Crystal, Method, Remark, Result
monoclinic Co2Al9(001)/cubic Au(100), r2SCAN+rVV10, -, work of separation 3.11 J/m²; shortest distance across 2.49 Å; contact potential -0.993 eV
cubic Ag(111)/orthorhombic MgGeN2(010), r2SCAN+rVV10, this method failed a lab check: work of separation, work of separation 1.29 J/m²
F-43m YNiSb(100) on P-3m1 HfSe2(0001), r2SCAN+rVV10, -, work of separation 0.975 J/m²; shortest distance across 2.28 Å; interface dipole -1.32 eV
cubic TaN(100)/tetragonal Fe2B(001), r2SCAN+rVV10, -, work of separation 3.86 J/m²; shortest distance across 1.51 Å; contact potential -2.64 eV
orthorhombic Ni2Si(001)/cubic Pb(100), r2SCAN+rVV10, -, work of separation 2.02 J/m²; shortest distance across 2.55 Å; contact potential 0.896 eV
orthorhombic BaTiO3(100)/InSe(0001) (P6_3/mmc), r2SCAN+rVV10, -, work of separation 0.338 J/m²; shortest distance across 2.98 Å; interface dipole 0.138 eV
Pbam Ca2SnO4(101) on F-43m ZnS(110), r2SCAN+rVV10, -, work of separation 0.913 J/m²; shortest distance across 1.96 Å; interface dipole -1.57 eV
"trigonal BaMg2As2(0001)/cubic BaF2(111), coincidence cell 2", r2SCAN+rVV10, -, work of separation 0.666 J/m²; shortest distance across 1.89 Å; interface dipole 0.872 eV
"rhombohedral BaTiF6(01-12)/rhombohedral Al2O3(01-12), coincidence cell 2", r2SCAN+rVV10, -, work of separation 1.07 J/m²; shortest distance across 1.81 Å; interface dipole -0.965 eV
tetragonal FePt(001)/cubic KNiF3(100), r2SCAN+rVV10, this method failed a lab check: work of separation, work of separation 2.01 J/m²
"rhombohedral NaNO3(10-14)/hexagonal GaN(10-10), coincidence cell 2", r2SCAN+rVV10, -, work of separation 0.840 J/m²; shortest distance across 2.06 Å; interface dipole -0.784 eV
orthorhombic NiB(111)/cubic LiF(100), r2SCAN+rVV10, this method failed a lab check: work of separation, work of separation 0.350 J/m²